Simulation summary

The recoil ejection of OH from the surface of 4H-SiC(0001), with one OH on each top Si atom (kick along the outward normal to the group OH as a whole, which has 1 O-Si bond to the surface and whose O lies 0.41 Å below the highest atom, 0.98 nm² cell at 0 K) was studied in r2SCAN molecular dynamics (remark: not checked against measurements), where its estimated final outward KE of escaped OH following a recoil of 6.957 eV equals 0.51 eV and its estimated final outward KE of escaped OH following a recoil of 8.402 eV equals 2.21 eV.
Within r2SCAN molecular dynamics, the recoil ejection of OH from the surface of α-quartz SiO2(0001) with 9.7 geminal silanols per nm² (OH recoiling as a unit along the outward normal, bound to the surface by 1 O–Si bond, its O initially 0.01 Å below the uppermost atom, 1.44 nm² supercell at 0 K) (remark: not checked against measurements) is found to have an estimated final outward KE of escaped OH following a recoil of 8.136 eV of 0.39 eV and an estimated final outward KE of escaped OH following a recoil of 9.208 eV of 1.62 eV.
The recoil ejection of OH from the surface of amorphous HfO2 with 6.7 OH per nm² (kick along the outward normal to the group OH as a whole, which has 1 O-Hf bond to the surface and whose O lies 0.54 Å below the highest atom, 1.19 nm² cell at 0 K) was studied in r2SCAN molecular dynamics (remark: not checked against measurements; a learned potential made the glass), where its estimated final outward KE of escaped OH following a recoil of 6.675 eV equals 0.12 eV, its estimated final outward KE of escaped OH following a recoil of 7.168 eV equals 0.61 eV and its estimated final outward KE of escaped OH following a recoil of 8.601 eV equals 1.93 eV.